First-principles data

[HSE06 hybrid DFT] oxygen-vacancy–nitrogen complex near the interface of an amorphous Al2O3 film on amorphous InGa3Zn2O8, 0.3 Å into the a-InGa3Zn2O8 from interface 1 (remark: one site in one model; a nearby site is lower; a lower state of another sort isn't counted; includes a wider rearrangement of the stack; this method missed its lab check): Et − Ev (+4/+3), a-InGa3Zn2O8 = 1.40 eV, Et − Ev (+3/+2), a-InGa3Zn2O8 = 1.76 eV